Calculated properties

Calculations on thermal ALD of Rh on Rh(111) using RhF6 and HCOOH (doses: 10 Pa for 2 s then 100 Pa for 10 s, with 5 s purges) with a mean-field microkinetic model on rev-vdW-DF2 (worse than guessing on published processes) (remark: this model missed its lab check; saturation is unsure, as dense layers rebuild the surface; no growth of Rh; that may be false, as this functional puts deposition too far uphill; a gap in growth may be false, as a full layer can jam in the model) yield a net Rh GPC at 200 °C of 0.00 atoms/nm².